Calculated properties

According to LAK ΔSCF on r2SCAN geometries, an In atom (neighbours O at 2.02, 2.03, 2.18, 2.22 and 2.28 Å; nearest metal In at 3.23 Å; 2.66 Å from the defect) at interstitial H (charge +1; as a hydroxyl; nearest metals Zn at 2.4 Å, In at 2.7 Å, In at 2.7 Å, Zn at 2.9 Å and Zn at 3.0 Å) in a-In–Ga–Zn–O with cation ratio In:Ga:Zn = 2:1:3 (remark: not checked against measurements; a learned potential made the glass; without the cell's charged background, about 0.2 eV higher per unit of positive charge) has an In 3d XPS binding energy shift vs. the mean over In atoms in the defect-free film of 0.06 eV.
According to r2SCAN meta-GGA, H interstitial in amorphous In-Si-O (In:Si = 14:1) (q = -1, μ₃-H with r(In–H) = 1.96, 1.98, 2.23 Å and shortest r(O···H) = 2.66 Å) (remark: a learned potential made the glass; this method's wavenumbers just missed their lab check) has a largest harmonic wavenumber of the hydrogen vibrations of 1280 1/cm and a Bader atomic charge of H of -0.49 e.
According to r2SCAN+rVV10, an F atom (bonded to Hf of the surface; F-surface Hf 1.90 Å) of reacted NF3 (split into NO (with O from the slab, with no bond to the surface) and 3 × F (on Hf)) on HfO2(001) (monoclinic, fluorinated, bridging F: 7.6 nm⁻²) (θ = 0.95 nm⁻²) (remark: one of several forms of this termination; the surface is metastable, as it has a lower form; other products may be lower) has a z − z(top heavy atom of the adsorbate-free surface) of 0.8 Å.
According to r2SCAN+rVV10, the ligand transfer O* + PCl3 → O-PCl2* + Cl*, which hands Cl to a top Al atom (originally bonded to 3 O) on amorphous Al2O3 with an unpassivated surface (cell area 1.11 nm²) (remark: one patch of a glass that a learned potential made) has a ΔZPE of adsorption before reaction of 0.02 eV and a zero-point contribution to the reaction energy, referenced to the separated reactants and taken to the product of 0.03 eV.
According to LAK on r2SCAN geometries, an O atom (of a hydroxyl; neighbours Ga at 2.03 Å (which has 5 O), Ga at 2.06 Å (5 O), In at 2.49 Å (5 O); H at 0.983 Å; 0.98 Å from the defect) at interstitial H (charge -1; as a hydroxyl; nearest metals Ga at 2.4 Å, Ga at 2.5 Å, Ga at 2.6 Å, Ga at 3.0 Å and In at 3.1 Å) in a-In–Ga–Zn–O with cation ratio In:Ga:Zn = 1:4:1 (remark: such values missed their lab check; a learned potential made the glass; metals trap two of the electrons, and in HSE06 such forms are almost never as stable as charge +1) has a nuclear quadrupole coupling constant C_Q of ¹⁷O of -6.01 MHz and a quadrupolar asymmetry parameter ηQ of 0.25.
At the PBEsol ΔSCF on r2SCAN geometries level, a substitutional La impurity at the Zr site paired with a H interstitial (La_{Zr}–H_{i}) in monoclinic ZrO2 (space group P21/c, #14) (charge 0, atom: O with 2 Zr at 1.99 to 2.10 Å and 1 La at 2.25 Å, 2.3 Å from the defect) (remark: such values missed their lab check) shows an O 1s XPS chemical shift vs. the equivalent site in the defect-free crystal of -0.32 eV and an O 1s core-level binding energy shift relative to the average over O sites in the perfect crystal of -0.54 eV.
According to rev-vdW-DF2, atomic H adsorbed on Al/Ir-terminated IrAl(110) precovered with 7.8 H per nm² (A = 1.02 nm²) has a shortest adsorbate-to-substrate H–Ir bond distance of 1.63 Å.
At the RPBE+D4 level, Al_Si at the coincidence interface of Pnma NiSi(010) with a graphene bilayer (1 solute per 1.13 nm², 4:21 surface-cell coincidence, twist 12.6°, graphene strain 2.4% and 1%) (remark: the same calculation in r2SCAN missed its lab check; an idealized interface, with no sites tried inside the graphene) shows a change in ideal work of separation per segregant atom, Rice-Wang thermodynamic model, segregant on the NiSi fracture surface (negative if embrittling) of -0.01 eV.
At the HSE06 hybrid DFT level, an O vacancy near the interface of HfO2/SiO2 on Si(001) (0.9 Å into the amorphous HfO2 from interface 3, the second interface of SiO2 with HfO2, at a site bonded to 2 Hf + 1 Si, Fermi level at the VBM of Si, against O2 molecules) (remark: one site in one model; not checked against measurements) shows a defect formation energy in charge state +1 of 6.28 eV and a defect formation energy in charge state 0 of 5.99 eV.
According to ωB97M-V with measured sublimation enthalpies, the reaction 1/3 [CuCl]3(g) + 1/2 chd(g) → Cu(s) + 1/2 C6H6(g) + HCl(g) (chd: 1,3-cyclohexadiene) (remark: this method missed its lab check) has a ΔH_298K for the reaction of -0.17 eV.
At the HSE06 hybrid DFT level, Ca on Ga's site next to a vacancy of Ga in β-Ga2O3 (space group C2/m) (charge -1, spin 1/2, on the Ga site with 4 O at a mean 1.84 Å and the Ga site with 6 O at a mean 2.00 Å, about C1 symmetry, nucleus: O with 1 O at 1.30 Å, 1 Ga at 2.18 Å and 1 Ca at 2.37 Å, with the most spin) (remark: the sign means little, as η is near 1) shows a ¹⁷O nuclear quadrupole coupling e²Qq/h of 15.1 MHz and an electric field gradient asymmetry parameter of 0.91.
At the rev-vdW-DF2 level, MoO2Br2(ads) on Mo3Si(110) (Si-term., 3.7 N(CH3)2/nm² preadsorbed) (A = 1.35 nm²) (remark: this method missed its lab check on clean surfaces; the layer rearranges into a higher form than its reference, and a lower one may exist; it may split as it lands; the search may have missed a lower arrangement of the layer) shows an E_ads − E_ads(clean surface), positive if weaker of 0.75 eV.
At the HSE06 hybrid DFT level, a substitutional P impurity at the C site paired with a substitutional P impurity at the Si site (P_{C}–P_{Si}) in 4H-SiC (on a hexagonal C lattice site and a quasi-cubic Si lattice site, total spin moment 1 μB in the +1 charge state and 0 μB in the 0 charge state) (remark: one charge is never the lowest (negative U); from an extrapolated curve; such barriers missed their lab check, and real ones can be far lower) shows a classical electron capture barrier at charge +1 from the configuration coordinate diagram of 0.01 eV and a classical thermal barrier for hole capture from the 1D configuration-coordinate model, starting charge state 0 of 1.19 eV.
According to r2SCAN-D4//ωB97X-D3(BJ), the reactant complex of the gas-phase insertion Nb(CH3)3Cl2 + SiCl2 → Nb(SiCl3)(CH3)3Cl (singlet) (remark: not checked against measurements) has a H_rel (298 K, separated reactants as zero) of -19.8 kJ mol⁻¹.
According to PBEsol on HSE06 geometries, an O vacancy with added H (charge +3; 1.1 Å into the amorphous In3GaZn2O8 from the interface; nearest its centre are H at 0.0 Å, O at 1.0 Å and O at 1.7 Å) in a stack of amorphous HfO2 film on amorphous In3GaZn2O8 (remark: atoms' shifts narrowly missed their lab check; one small model of the interface; includes a wider rearrangement of the stack; atoms move off their sites; the passivant doesn't stay bonded at the defect) has a defect-induced In 3d core-level binding-energy shift without final-state effects, for an individual atom 2.9 Å from the defect centre of 0.66 eV, a defect-induced O 1s core-level binding-energy shift without final-state effects, for an individual atom 2.9 Å from the defect centre of 0.64 eV, a defect-induced Hf 4f core-level binding-energy shift without final-state effects, for an individual atom 2.9 Å from the defect centre of 0.74 eV, a defect-induced O 1s core-level binding-energy shift without final-state effects, for an individual atom 3.0 Å from the defect centre of 0.65 eV, a defect-induced O 1s core-level binding-energy shift without final-state effects, for an individual atom 3.2 Å from the defect centre of 1.14 eV and a defect-induced O 1s core-level binding-energy shift without final-state effects, for an individual atom 3.3 Å from the defect centre of 0.45 eV.
According to LAK on r2SCAN geometries, an O atom (bonded to 2 Ga and 1 Zn; 2.87 Å from the defect) (the higher in coupling of 2 such) at an O vacancy holding one H (charge +1; as H on metal; the missing O was bonded to 1 Ga and 3 Zn; nearest metals Ga at 1.8 Å, Zn at 2.0 Å, Zn at 2.3 Å, Zn at 2.8 Å and Ga at 3.4 Å) in a-In–Ga–Zn–O with cation ratio In:Ga:Zn = 1:3:6 (remark: such values missed their lab check; a learned potential made the glass) has a nuclear quadrupole coupling constant C_Q of ¹⁷O of 4.75 MHz.